Computed values

## Ba2Au4Ge3As (space group P-4m2)
r2SCAN results
shear modulus: 27.8 GPa
Young's modulus: 74.3 GPa
Poisson ratio: 0.34
density: 9.82 g/cm³
hydrostatic bulk modulus: 75.0 GPa
universal anisotropy index: 0.39

## Ba2Ag4Sb3As (space group P-4m2)
r²SCAN+rVV10 results
shear modulus: 19.8 GPa
Young's modulus: 53.5 GPa
Poisson ratio: 0.35
density: 7.35 g/cm³
hydrostatic bulk modulus: 61.3 GPa
universal anisotropy index: 0.54

## Sr4YIn5 (space group P4/mmm)
r2SCAN results
shear modulus: 20.8 GPa
Young's modulus: 52.2 GPa
Poisson ratio: 0.25
density: 5.28 g/cm³
hydrostatic bulk modulus: 35.3 GPa
universal anisotropy index: 2.1

## NaSc(SO4)2 (space group C2/m)
r2SCAN results
shear modulus: 27.1 GPa
Young's modulus: 64.9 GPa
Poisson ratio: 0.20
density: 2.75 g/cm³
hydrostatic bulk modulus: 27.9 GPa
universal anisotropy index: 1.8

## ScZnAl2 (space group P4/mmm)
r2SCAN results
shear modulus: 76.2 GPa
Young's modulus: 179 GPa
Poisson ratio: 0.17
density: 4.07 g/cm³
hydrostatic bulk modulus: 91.0 GPa
universal anisotropy index: 0.07

## RhAs2 (space group P21/c)
r2SCAN results
shear modulus: 91.6 GPa
Young's modulus: 228 GPa
Poisson ratio: 0.24
density: 8.01 g/cm³
hydrostatic bulk modulus: 145 GPa
universal anisotropy index: 0.58
experiment: density = 8.15 g/cm³ (arsenopyrite, 298 K)

## LaAgMgTe3 (space group P21/m)
r²SCAN+rVV10 results
shear modulus: 22.1 GPa
Young's modulus: 56.9 GPa
Poisson ratio: 0.29
density: 6.30 g/cm³
hydrostatic bulk modulus: 42.3 GPa
universal anisotropy index: 0.55

## Mg2B2O5 (space group P21/c)
r2SCAN results
shear modulus: 65.7 GPa
Young's modulus: 168 GPa
Poisson ratio: 0.28
density: 2.92 g/cm³
hydrostatic bulk modulus: 123 GPa
universal anisotropy index: 0.63
experiment: density = 2.91 g/cm³ (suanite); Mg2B2O5 (phase not stated): Young's modulus = 264.6 GPa (single crystal, whiskers, presumably along whisker axis)

## La4As3P (space group Cmmm)
r²SCAN+rVV10 results
shear modulus: 45.7 GPa
Young's modulus: 114 GPa
Poisson ratio: 0.24
density: 5.81 g/cm³
hydrostatic bulk modulus: 73.4 GPa
universal anisotropy index: 0.73

## Y2Rh2Bi (space group P4/mbm)
r2SCAN results
shear modulus: 32.9 GPa
Young's modulus: 89.1 GPa
Poisson ratio: 0.36
density: 9.13 g/cm³
hydrostatic bulk modulus: 103 GPa
universal anisotropy index: 0.18

## Gd2Ti4O11 (space group C2/c)
r2SCAN results
shear modulus: 68.7 GPa
Young's modulus: 179 GPa
Poisson ratio: 0.31
density: 5.61 g/cm³
hydrostatic bulk modulus: 148 GPa
universal anisotropy index: 0.52

## CaAuGaAl (space group C2/m)
r2SCAN results
shear modulus: 47.3 GPa
Young's modulus: 118 GPa
Poisson ratio: 0.25
density: 7.03 g/cm³
hydrostatic bulk modulus: 75.5 GPa
universal anisotropy index: 0.41

## Fe3Pd3Pt2 (space group Cmmm)
r2SCAN results
shear modulus: 76.6 GPa
Young's modulus: 204 GPa
Poisson ratio: 0.33
density: 12.8 g/cm³
hydrostatic bulk modulus: 199 GPa
universal anisotropy index: 0.61

## ZrCd (space group P4/nmm)
r2SCAN results
shear modulus: 33.8 GPa
Young's modulus: 89.8 GPa
Poisson ratio: 0.33
density: 7.75 g/cm³
hydrostatic bulk modulus: 86.8 GPa
universal anisotropy index: 1.0

## Sr6Ga2N (space group P21/c)
r2SCAN results
shear modulus: 14.2 GPa
Young's modulus: 34.8 GPa
Poisson ratio: 0.22
density: 3.68 g/cm³
hydrostatic bulk modulus: 19.8 GPa
universal anisotropy index: 0.99

## Sn6AsSe3S2 (space group C2/m)
r²SCAN+rVV10 results
shear modulus: 26.4 GPa
Young's modulus: 68.8 GPa
Poisson ratio: 0.30
density: 5.97 g/cm³
hydrostatic bulk modulus: 57.6 GPa
universal anisotropy index: 2.3